Q: What does mBEEF give for cubic Mn<sub>4</sub>Rh<sub>4</sub>Bi<sub>3</sub>Sb (P-43m, no. 215) (remark: doubtful: it includes the strain energy of another functional's geometry)?
A: The E<sub>mix</sub> (ref. MnRhSb and MnRhBi, both F-43m) is 0.833 meV/atom.